Relaxed structures from a DFT study of these cases:
- C on O's site with added H near the interface of amorphous Al2O3 on amorphous InGaZnO4
- C on O's site near the interface of amorphous Al2O3 on amorphous InGaZnO4

They can include metastable forms and reference structures, such as a clean host or a free molecule. Learned potentials proposed many of the starting structures, and made any amorphous part.

A periodic cell (Al52CGa20HIn20O157Zn20, net moment 1 μB), relaxed in r2SCAN:
271
Lattice="11 0 0 0 11 0 0 0 25.6374" pbc="T T T"
O 7.578 9.479 0.224
O 0.284 9.916 0.243
Ga 8.302 3.755 0.316
In 2.575 3.948 0.494
Zn 6.952 0.25 0.689
Zn 3.557 0.542 0.686
O 5.711 7.187 0.662
Ga 5.695 5.3 1.074
O 8.97 5.332 1.098
In 3.582 7.513 1.081
O 1.394 7.72 1.136
In 9.416 9.09 1.051
O 5.85 3.227 1.176
In 10.952 6.143 1.171
O 3.841 5.385 1.315
O 3.086 2.204 1.646
O 9.089 2.666 1.609
Zn 10.993 2.893 1.643
O 3.347 9.814 1.6
O 0.409 0.97 1.743
Zn 1.471 9.644 1.844
O 0.933 4.473 2.181
O 5.826 0.288 2.355
O 9.645 7.545 2.533
O 8.794 10.605 2.456
Ga 5.8 2.12 2.578
O 6.394 5.553 2.862
Zn 8.448 5.816 2.957
Ga 10.367 0.303 3.088
O 4.296 7.698 3.088
Ga 2.84 2.027 3.442
Zn 8.86 2.881 3.509
O 0.4 9.73 3.495
In 4.269 9.879 3.497
O 1.054 6.716 3.706
O 7.165 2.098 3.822
O 4.594 2.685 3.894
Zn 4.982 4.698 3.967
Ga 1.332 4.873 3.975
Ga 10.738 7.981 3.967
In 7.375 10.927 4.124
O 2.905 0.364 4.167
O 9.365 4.556 4.255
Zn 2.878 7.114 4.276
In 6.036 7.324 4.28
O 1.62 3.006 4.359
O 10.103 1.47 4.486
O 6.029 9.389 4.459
O 3.2 5.182 4.565
O 7.929 6.892 4.99
Zn 1.595 10.189 5.04
O 2.95 8.833 5.122
Ga 5.713 2.436 5.508
O 6.17 4.245 5.525
O 8.764 10.071 5.47
Zn 0.127 2.956 5.666
O 10.648 8.128 5.766
O 6.585 0.903 5.936
O 0.85 4.918 5.905
In 8.29 4.989 5.962
O 5.036 6.828 6.095
In 2.791 4.066 6.398
In 9.763 0.553 6.483
O 4.147 2.356 6.597
In 8.662 8.241 6.576
Zn 0.282 6.547 6.739
O 0.817 10.759 6.726
In 3.875 8.297 6.93
O 9.725 2.638 7.029
Zn 2.744 0.948 7.078
O 1.498 2.534 7.175
Zn 5.65 5.388 7.327
O 4.131 10.405 7.274
O 9.398 6.309 7.386
O 1.73 7.703 7.608
In 6.356 10.826 7.654
O 7.433 4.421 7.781
O 7.033 8.813 7.769
Ga 0.808 9.321 7.909
O 3.996 4.532 8.047
O 8.433 0.421 8.14
In 8.082 2.557 8.523
Ga 4.402 2.725 8.576
O 10.107 9.063 8.622
O 6.068 1.896 8.657
In 0.234 3.051 8.792
Zn 8.519 5.518 9.017
O 4.186 8.342 9.041
O 3.325 1.171 9.097
O 5.93 6.135 9.184
Ga 3.871 10.239 9.178
O 1.951 9.782 9.355
O 10.957 1.119 9.539
Zn 2.227 7.604 9.563
In 6.312 8.154 9.635
O 9.431 3.817 9.656
O 5.7 10.39 9.753
O 1.659 3.927 10.002
In 9.368 10.927 9.989
Zn 1.667 0.551 10.125
Ga 9.963 7.911 10.127
Ga 4.675 5.321 10.247
O 8.304 7.068 10.215
O 4.502 3.455 10.388
O 0.46 6.927 10.361
Zn 6.12 1.228 10.543
O 8.071 1.498 10.579
O 3.201 6.444 10.734
Ga 2.854 3.079 11.217
O 9.763 9.369 11.302
In 1.103 5.332 11.591
O 2.199 1.442 11.708
In 9.196 2.824 11.728
O 5.468 5.995 11.89
Ga 4.233 7.593 11.884
O 5.907 8.543 11.924
O 3.363 9.364 11.865
Zn 7.527 6.258 11.956
O 5.259 1.181 12.222
O 10.962 3.639 12.28
O 8.105 4.506 12.396
Zn 5.007 10.324 12.441
O 2.753 4.324 12.54
O 10.125 1.049 12.76
Ga 0.945 1.277 13.036
Ga 9.791 8.942 13.104
O 8.309 7.74 13.181
Zn 4.155 5.319 13.349
Ga 2.252 9.12 13.329
O 0.548 8.264 13.426
O 3.391 7.259 13.494
O 0.482 5.632 13.638
Ga 5.943 2.067 13.653
O 7.798 2.189 13.776
Ga 6.701 8.417 13.751
O 1.529 10.76 13.911
C 5.583 3.958 14.022
Al 0.095 3.981 14.078
Al 7.842 4.045 14.07
O 6.275 10.165 14.072
H 4.553 3.613 14.263
O 1.028 2.503 14.354
O 9.49 9.932 14.598
Al 0.592 6.976 14.68
In 9.334 1.072 14.795
O 9.481 3.73 14.854
O 7.569 5.552 15.031
O 3.09 9.202 15.069
O 5.754 7.544 15.172
O 5.341 1.422 15.371
Al 3.64 7.5 15.367
O 4.074 5.738 15.51
Al 5.83 5.544 15.611
O 1.945 6.784 15.731
O 10.18 7.255 15.668
Al 1.95 10.439 15.652
Al 6.218 10.913 15.669
O 3.079 3.396 15.889
Al 1.43 2.516 16.106
O 0.682 4.265 16.088
Al 2.458 5.058 16.132
Al 8.612 6.508 16.134
Al 9.806 8.995 16.091
O 7.855 0.309 16.23
O 2.273 0.991 16.323
Al 4.598 2.703 16.433
O 8.152 8.276 16.365
O 0.466 9.679 16.375
O 10.566 1.859 16.504
Al 9.843 3.562 16.686
O 5.773 4.038 16.72
O 5.527 9.725 16.767
Al 6.465 8.154 16.901
O 8.972 5.128 17.216
O 8.094 2.811 17.251
O 6.72 6.331 17.317
O 3.963 7.686 17.316
Al 7.284 4.343 17.594
O 2.737 10.152 17.702
Al 7.905 1.154 17.783
O 2.505 5.224 17.898
Al 4.212 9.325 17.868
O 4.306 1.902 17.955
O 1.557 2.575 18.084
Al 0.989 9.578 18.083
Al 2.638 1.041 18.168
Al 2.743 6.887 18.359
O 10.339 3.505 18.519
O 6.491 0.511 18.648
Al 10.895 1.781 18.644
O 1.371 7.947 18.577
O 10.182 9.094 18.552
Al 1.155 4.299 18.673
O 6.691 8.457 18.696
O 0.877 0.198 18.841
O 9.325 0.814 18.773
O 0.12 5.743 18.93
Al 7.196 6.761 19.131
Al 9.455 5.038 19.212
O 7.461 4.729 19.324
O 8.935 6.832 19.321
Al 10.689 7.436 19.282
Al 5.128 1.492 19.493
O 4.552 9.347 19.652
Al 9.484 10.298 19.66
Al 6.385 9.943 19.787
O 3.338 0.876 19.917
O 3.463 6.742 19.969
O 5.949 6.372 20.347
O 1.884 4.235 20.369
O 0.451 1.911 20.459
O 5.995 2.788 20.466
O 7.996 10.134 20.503
Al 0.978 0.198 20.73
Al 6.162 4.612 20.785
Al 4.853 7.753 20.752
O 5.583 0.337 20.892
O 9.759 4.708 20.949
O 2.062 9.751 20.863
O 0.094 7.484 21.015
Al 3.756 10.454 20.969
Al 2.954 5.47 21.073
O 10.442 10.374 21.095
Al 1.3 2.99 21.494
O 6.208 8.758 21.471
O 4.384 4.566 21.644
Al 6.605 1.648 21.829
Al 0.051 5.781 21.809
Al 1.66 8.17 21.78
O 3.62 8.252 22.016
Al 7.595 9.603 22.141
O 1.823 6.282 22.161
O 8.271 2.333 22.261
O 7.19 4.847 22.306
Al 8.873 4.187 22.397
O 1.004 0.468 22.548
O 2.695 2.454 22.517
O 0.431 3.972 22.643
O 3.873 10.93 22.775
Al 4.15 3.363 22.923
Al 10.61 10.24 22.881
O 6.997 0.092 23.016
O 9.065 9.075 23.002
O 5.615 2.386 23.137
O 9.791 5.934 23.101
Al 2.475 0.852 23.32
O 0.769 8.857 23.285
O 5.029 6.438 23.611
Al 4.152 7.911 23.641
Al 6.583 5.756 23.71
Al 9.285 7.458 23.769
Al 5.358 10.829 23.753
Al 8.709 1.72 23.883
O 10.003 0.531 24.2
O 9.314 3.54 24.215
O 7.585 7.161 24.197
Al 0.099 3.943 24.338
O 5.367 9.122 24.259
O 4.067 3.477 24.691
O 2.835 8.049 24.773
O 2.153 0.536 24.981
Al 5.719 2.642 25.028
Al 1.05 8.395 25.019
O 6.699 4.606 25.099
O 5.203 0.809 25.241
O 7.506 1.949 25.19
O 0.999 5.157 25.218
O 10.272 7.664 25.236
Al 6.565 8.219 25.206
O 0.592 2.583 25.348
Al 0.446 0.749 25.51

A periodic cell (Al52CGa20HIn20O157Zn20, charge +3), relaxed in r2SCAN:
271
Lattice="11 0 0 0 11 0 0 0 25.6374" pbc="T T T"
O 7.57 9.489 0.237
Ga 8.291 3.763 0.328
O 0.276 9.925 0.257
In 2.579 3.964 0.509
Zn 6.96 0.27 0.688
Zn 3.554 0.549 0.687
O 5.687 7.199 0.677
Ga 5.696 5.314 1.086
O 8.956 5.343 1.117
In 3.559 7.51 1.107
In 9.405 9.092 1.071
O 5.878 3.239 1.194
In 10.934 6.154 1.184
O 1.379 7.725 1.165
O 3.843 5.38 1.371
O 3.099 2.219 1.649
O 9.082 2.67 1.622
O 3.34 9.821 1.601
Zn 10.989 2.913 1.653
O 0.42 0.987 1.761
Zn 1.46 9.65 1.861
O 0.915 4.499 2.229
O 5.842 0.307 2.374
O 8.788 10.618 2.474
Ga 5.792 2.137 2.596
O 9.655 7.562 2.582
O 6.379 5.572 2.889
Zn 8.44 5.84 2.968
Ga 10.363 0.317 3.089
O 4.237 7.71 3.136
Ga 2.834 2.038 3.435
Zn 8.831 2.889 3.507
O 0.411 9.759 3.542
In 4.27 9.894 3.485
O 1.044 6.746 3.836
O 7.133 2.118 3.896
O 4.58 2.707 3.915
Zn 4.936 4.714 3.939
Ga 1.335 4.896 4.01
Ga 10.734 8.029 4.025
In 7.344 10.922 4.128
O 2.929 0.383 4.163
O 9.341 4.553 4.279
In 5.989 7.328 4.3
O 1.661 3.024 4.408
Zn 2.856 7.172 4.385
O 10.098 1.481 4.499
O 6.003 9.389 4.482
O 3.193 5.218 4.643
O 7.891 6.901 5.007
Zn 1.622 10.275 5.062
O 2.965 8.902 5.237
O 8.744 10.045 5.444
Ga 5.72 2.433 5.497
Zn 0.106 2.935 5.641
O 6.106 4.271 5.559
In 8.235 4.995 5.947
O 10.644 8.165 5.855
O 6.496 0.859 5.978
O 0.829 4.862 5.962
O 5.021 6.878 6.166
In 2.792 4.015 6.391
In 9.74 0.515 6.451
In 8.596 8.245 6.571
O 4.168 2.356 6.675
Zn 0.227 6.496 6.717
O 0.795 10.753 6.772
In 3.856 8.335 7.027
O 9.762 2.57 7.074
O 1.524 2.488 7.206
Zn 2.736 0.911 7.286
Zn 5.647 5.394 7.292
O 9.336 6.312 7.382
O 1.721 7.606 7.631
O 4.029 10.416 7.671
In 6.236 10.817 7.726
O 7.42 4.355 7.782
O 6.965 8.821 7.788
Ga 0.755 9.201 7.793
O 8.377 0.395 8.111
O 3.996 4.529 8.174
In 8.088 2.518 8.508
Ga 4.452 2.706 8.578
O 10.07 9.054 8.608
O 6.063 1.834 8.748
In 0.242 3.012 8.751
Zn 8.491 5.495 8.987
O 5.956 6.076 9.205
O 4.136 8.135 9.157
O 1.856 9.676 9.349
O 3.219 1.45 9.353
O 9.483 3.838 9.633
Zn 2.173 7.5 9.588
In 6.318 8.091 9.637
Ga 3.802 9.941 9.628
O 10.863 1.207 9.754
O 5.692 10.266 9.927
In 9.311 10.871 9.906
Ga 4.538 5.26 10.015
Zn 1.519 0.373 10.104
O 1.67 3.843 10.093
Ga 9.941 7.896 10.088
O 8.287 7.049 10.201
O 0.408 6.865 10.326
O 4.541 3.465 10.549
Zn 6.159 1.193 10.606
O 8.099 1.498 10.586
O 3.114 6.246 10.845
Ga 2.885 2.69 10.926
O 9.708 9.353 11.274
In 1.121 5.29 11.503
In 9.311 2.855 11.592
O 3.429 9.517 11.642
O 2.083 1.258 11.71
O 5.485 5.757 11.908
Zn 7.534 6.233 11.889
Ga 4.301 7.219 12.04
O 5.879 8.302 12.02
O 5.351 1.08 12.287
O 8.158 4.483 12.334
O 10.996 3.688 12.38
Zn 5.174 10.2 12.355
Zn 5.038 4.176 12.845
O 10.065 1.156 12.851
Ga 0.858 1.173 13.016
O 3.039 3.66 12.994
Ga 9.815 8.855 13.047
O 8.357 7.624 13.195
Ga 2.388 9.23 13.216
O 0.615 8.325 13.272
O 3.273 7.511 13.465
Ga 5.932 2.195 13.635
O 0.93 5.637 13.566
Ga 6.767 8.345 13.781
H 3.322 1.858 13.943
O 1.518 10.759 13.946
O 7.776 2.333 14.007
Al 8.037 4.102 14.022
O 6.415 10.115 14.042
C 2.853 2.839 14.055
Al 0.226 4.126 14.115
O 1.422 2.575 14.222
Al 0.78 7.069 14.513
O 9.495 9.841 14.548
In 9.168 0.911 14.745
O 9.601 4.112 14.863
O 7.388 5.498 14.941
O 3.215 9.334 15.049
O 5.782 7.598 15.224
O 5.37 1.406 15.318
O 3.264 3.368 15.333
O 4.117 5.765 15.334
Al 3.691 7.584 15.307
O 10.272 7.188 15.425
Al 6.21 10.872 15.619
O 2 6.897 15.721
Al 1.995 10.431 15.69
Al 5.785 5.748 15.806
O 0.919 4.256 15.893
Al 8.727 6.396 15.868
Al 2.526 5.167 15.955
Al 9.875 8.894 16.014
O 10.465 1.975 16.147
Al 1.207 2.468 16.171
O 7.837 0.242 16.252
O 2.221 1.067 16.281
Al 4.683 2.679 16.342
O 8.247 8.112 16.319
O 0.477 9.66 16.364
O 5.74 4.074 16.613
Al 9.617 3.518 16.678
O 5.569 9.724 16.772
Al 6.57 8.19 16.937
O 8.873 5.141 17.134
O 7.989 2.803 17.207
O 3.969 7.698 17.266
O 6.58 6.336 17.38
Al 7.206 4.381 17.6
O 2.733 10.194 17.625
O 2.572 5.189 17.749
Al 7.868 1.138 17.785
Al 4.21 9.333 17.829
O 4.246 2.006 17.885
O 1.476 2.607 18.026
Al 2.618 1.062 18.15
Al 0.978 9.586 18.096
Al 2.764 6.875 18.295
O 10.252 3.474 18.429
O 1.388 7.937 18.527
O 6.439 0.55 18.616
Al 1.218 4.349 18.631
O 10.205 9.097 18.572
O 9.339 0.825 18.726
O 6.794 8.498 18.697
O 0.889 0.246 18.832
Al 10.866 1.825 18.837
O 0.115 5.72 18.813
Al 9.447 5.034 19.222
Al 7.217 6.781 19.159
O 7.47 4.732 19.314
O 8.96 6.813 19.323
Al 10.71 7.421 19.261
Al 5.105 1.539 19.466
O 4.554 9.351 19.605
Al 9.475 10.296 19.662
Al 6.375 9.963 19.796
O 3.344 0.903 19.851
O 3.467 6.728 19.913
O 1.908 4.25 20.32
O 5.955 6.39 20.346
O 5.985 2.811 20.444
O 0.471 1.939 20.513
O 7.984 10.22 20.504
Al 4.846 7.763 20.739
Al 0.995 0.191 20.758
Al 6.146 4.628 20.807
O 2.086 9.761 20.828
O 5.552 0.363 20.861
O 9.804 4.686 20.936
Al 3.78 10.489 20.949
O 0.133 7.463 20.978
Al 2.969 5.495 21.066
O 10.448 10.393 21.083
O 6.207 8.793 21.42
Al 1.337 3.044 21.516
O 4.382 4.579 21.638
Al 6.594 1.663 21.832
Al 0.066 5.796 21.84
Al 1.673 8.177 21.782
O 3.621 8.237 22.005
Al 7.585 9.632 22.137
O 1.841 6.287 22.16
O 8.268 2.35 22.252
O 7.192 4.87 22.3
Al 8.872 4.21 22.396
O 1.021 0.457 22.549
O 2.712 2.464 22.511
O 0.473 4.021 22.661
O 3.874 10.94 22.76
Al 4.154 3.394 22.942
Al 10.604 10.248 22.89
O 6.965 0.108 22.998
O 9.056 9.089 22.984
O 5.618 2.421 23.135
O 9.769 5.96 23.074
Al 2.484 0.861 23.329
O 0.762 8.854 23.276
O 5.02 6.43 23.605
Al 4.138 7.899 23.648
Al 6.581 5.767 23.719
Al 9.268 7.477 23.775
Al 5.346 10.828 23.764
Al 8.722 1.749 23.88
O 10.008 0.545 24.189
O 9.323 3.562 24.205
O 7.572 7.177 24.208
O 5.356 9.119 24.25
Al 0.107 3.951 24.355
O 4.068 3.493 24.707
O 2.82 8.039 24.782
O 2.152 0.547 24.985
Al 5.725 2.658 25.034
Al 1.04 8.4 25.028
O 6.695 4.616 25.106
O 5.205 0.822 25.244
O 7.514 1.966 25.185
O 0.994 5.165 25.246
O 10.261 7.673 25.241
Al 6.551 8.231 25.222
O 0.586 2.591 25.364
Al 0.447 0.756 25.522

A periodic cell (Al52CGa20HIn20O157Zn20, charge +2, net moment 1 μB), relaxed in r2SCAN:
271
Lattice="11 0 0 0 11 0 0 0 25.6374" pbc="T T T"
O 7.571 9.491 0.222
O 0.275 9.919 0.25
Ga 8.301 3.752 0.309
In 2.583 3.946 0.505
Zn 6.963 0.264 0.704
Zn 3.565 0.523 0.688
O 5.697 7.192 0.652
In 9.403 9.092 1.042
Ga 5.697 5.308 1.068
O 8.978 5.321 1.094
In 3.583 7.516 1.092
O 1.393 7.72 1.149
O 5.857 3.242 1.173
In 10.949 6.146 1.168
O 3.844 5.382 1.349
O 9.085 2.653 1.605
Zn 10.982 2.901 1.63
O 0.423 0.98 1.749
O 3.109 2.188 1.661
O 3.319 9.837 1.661
Zn 1.444 9.635 1.851
O 0.93 4.47 2.179
O 5.803 0.293 2.37
O 8.756 10.627 2.44
O 9.592 7.553 2.533
Ga 5.74 2.127 2.558
O 6.388 5.577 2.864
Zn 8.424 5.819 2.93
Ga 10.332 0.329 3.054
O 4.291 7.704 3.104
Ga 2.821 2.017 3.446
Zn 8.809 2.9 3.485
O 0.336 9.736 3.483
In 4.231 9.891 3.553
O 0.98 6.718 3.708
O 7.112 2.129 3.814
O 4.564 2.717 3.895
Zn 4.945 4.729 3.924
Ga 1.285 4.88 3.967
Ga 10.665 7.99 3.976
In 7.34 10.935 4.098
O 9.347 4.559 4.245
Zn 2.81 7.133 4.202
O 2.9 0.409 4.308
In 6.016 7.342 4.308
O 1.621 3.015 4.371
O 10.061 1.475 4.472
O 5.995 9.411 4.508
O 3.169 5.214 4.564
O 7.901 6.905 5.032
Zn 1.52 10.173 5.008
O 2.888 8.831 5.095
Ga 5.743 2.464 5.452
O 6.159 4.28 5.511
O 8.675 10.05 5.496
Zn 0.077 2.946 5.627
O 10.604 8.14 5.78
O 6.625 0.952 5.938
O 0.797 4.888 5.889
In 8.291 4.997 5.956
O 5.049 6.852 6.152
In 2.75 4.025 6.315
In 9.725 0.537 6.437
O 4.16 2.372 6.579
In 8.629 8.226 6.61
Zn 0.269 6.526 6.722
O 0.757 10.738 6.703
Zn 2.731 0.907 6.904
In 3.707 8.197 6.926
O 9.714 2.616 7.035
O 1.493 2.505 7.142
O 4.179 10.354 7.183
Zn 5.693 5.384 7.268
O 9.383 6.293 7.396
O 1.685 7.641 7.552
In 6.356 10.767 7.566
O 7.405 4.428 7.794
Ga 0.758 9.217 7.812
O 7.037 8.803 7.878
O 3.975 4.541 7.992
O 8.413 0.41 8.124
In 8.055 2.541 8.491
Ga 4.37 2.6 8.512
O 6.047 1.798 8.647
O 10.087 9.047 8.642
In 0.242 3.054 8.742
O 3.257 1.118 8.997
Zn 8.522 5.516 9.028
O 4.083 8.32 9.02
Ga 3.806 10.244 9.027
O 1.887 9.823 9.207
O 5.854 6.054 9.333
O 9.432 3.813 9.615
In 6.159 8.079 9.633
O 10.887 1.24 9.74
Ga 4.274 5.211 9.745
O 5.556 10.305 9.881
In 9.35 10.9 9.932
O 1.656 4.015 9.953
Zn 1.614 0.506 10.099
Zn 2.331 8.018 10.145
Ga 10.003 7.933 10.172
O 4.39 3.398 10.287
O 8.363 7.033 10.272
Zn 6.122 1.207 10.524
O 0.568 7.071 10.509
O 8.05 1.492 10.588
O 3.327 6.35 10.839
Ga 2.763 3.066 11.181
O 9.754 9.413 11.325
In 9.326 2.807 11.597
In 1.107 5.367 11.613
O 2.95 9.355 11.622
O 2.167 1.418 11.674
Zn 4.678 10.126 11.808
Zn 7.88 6.308 12.084
O 5.671 8.35 12.076
O 5.197 0.953 12.171
O 0.059 3.603 12.254
H 6.051 3.716 12.256
Ga 4.387 6.935 12.255
O 8.357 4.51 12.433
O 5.808 5.718 12.539
O 2.706 4.273 12.55
O 10.074 1.107 12.843
Ga 0.931 1.255 13.028
C 5.668 4.409 13.009
Ga 9.803 9.044 13.146
O 8.265 7.888 13.226
Ga 2.245 9.098 13.303
O 0.506 8.287 13.447
O 3.217 7.364 13.524
O 0.423 5.632 13.642
Ga 6.114 1.211 13.679
Ga 6.63 8.551 13.773
O 7.607 2.229 13.884
O 1.526 10.757 13.908
Zn 3.954 4.152 13.96
Al 0.124 3.955 14.051
Al 7.931 4.018 14.056
O 6.446 10.357 14.222
O 1.062 2.486 14.349
Al 0.589 6.991 14.667
O 9.51 9.986 14.669
In 9.341 1.111 14.861
O 9.512 3.653 14.861
O 7.506 5.524 14.988
O 3.125 9.243 15.08
O 5.755 7.638 15.21
O 5.37 1.41 15.417
O 4.111 5.735 15.412
Al 3.599 7.522 15.353
Al 1.981 10.464 15.64
O 3.179 3.439 15.71
O 1.935 6.779 15.742
O 10.191 7.272 15.668
Al 5.843 5.744 15.751
Al 6.276 10.948 15.929
Al 1.407 2.493 16.104
O 0.736 4.255 16.061
Al 2.44 5.089 16.139
Al 8.627 6.522 16.072
Al 9.839 9.017 16.151
O 7.935 0.332 16.346
O 2.336 1.026 16.309
Al 4.66 2.726 16.423
O 8.169 8.276 16.372
O 0.51 9.698 16.38
O 10.599 1.871 16.532
O 5.833 4.074 16.583
Al 9.858 3.567 16.712
O 5.526 9.71 16.854
Al 6.514 8.197 16.962
O 8.968 5.143 17.157
O 8.12 2.827 17.28
O 6.686 6.359 17.315
O 3.943 7.658 17.31
Al 7.303 4.355 17.572
O 2.761 10.182 17.707
Al 7.953 1.2 17.882
O 2.551 5.203 17.889
Al 4.184 9.286 17.904
O 4.332 1.992 17.955
O 1.597 2.603 18.059
Al 1.021 9.605 18.085
Al 2.674 1.061 18.168
Al 2.741 6.873 18.385
O 10.367 3.526 18.517
O 10.188 9.114 18.515
O 6.487 0.532 18.621
O 1.392 7.968 18.578
Al 10.931 1.798 18.673
Al 1.186 4.308 18.695
O 6.74 8.457 18.735
O 0.906 0.222 18.841
O 9.365 0.85 18.843
O 0.15 5.759 18.89
Al 9.485 5.056 19.221
Al 7.223 6.759 19.174
O 7.471 4.762 19.296
O 8.965 6.838 19.308
Al 10.715 7.449 19.272
Al 5.144 1.518 19.499
O 4.565 9.334 19.666
Al 9.502 10.296 19.672
Al 6.391 9.938 19.82
O 3.384 0.889 19.89
O 3.472 6.739 19.983
O 1.896 4.252 20.381
O 5.959 6.377 20.365
O 0.49 1.929 20.459
O 6.028 2.801 20.463
O 8.009 10.156 20.51
Al 0.99 0.206 20.741
Al 6.162 4.617 20.807
Al 4.863 7.753 20.785
O 5.606 0.348 20.883
O 9.781 4.722 20.946
O 2.085 9.772 20.86
O 0.121 7.488 21.002
Al 3.776 10.472 20.972
Al 2.966 5.48 21.106
O 10.469 10.361 21.094
Al 1.315 3.006 21.514
O 6.224 8.772 21.474
O 4.395 4.563 21.65
Al 6.626 1.657 21.84
Al 0.067 5.797 21.828
Al 1.675 8.186 21.789
O 3.623 8.263 22.028
O 1.833 6.295 22.184
Al 7.61 9.618 22.154
O 8.289 2.344 22.262
O 7.206 4.856 22.306
Al 8.893 4.201 22.404
O 2.705 2.46 22.525
O 1.011 0.482 22.55
O 0.436 3.988 22.651
O 3.89 10.948 22.77
Al 4.158 3.367 22.937
Al 10.621 10.247 22.891
O 7.006 0.105 23.02
O 9.079 9.084 23.006
O 5.625 2.395 23.138
O 9.791 5.946 23.097
Al 2.484 0.855 23.327
O 0.782 8.867 23.289
O 5.035 6.448 23.587
Al 6.59 5.767 23.709
Al 4.152 7.918 23.655
Al 9.286 7.466 23.775
Al 5.368 10.84 23.762
Al 8.723 1.729 23.886
O 10.015 0.538 24.203
O 9.329 3.546 24.221
O 7.586 7.173 24.201
Al 0.113 3.946 24.348
O 5.366 9.133 24.26
O 4.073 3.483 24.701
O 2.841 8.06 24.792
O 2.161 0.524 24.985
Al 5.726 2.649 25.029
Al 1.053 8.399 25.025
O 6.702 4.617 25.096
O 7.513 1.96 25.188
O 1.01 5.161 25.226
O 10.277 7.665 25.239
Al 6.562 8.229 25.206
O 5.211 0.816 25.251
O 0.613 2.585 25.352
Al 0.456 0.75 25.511
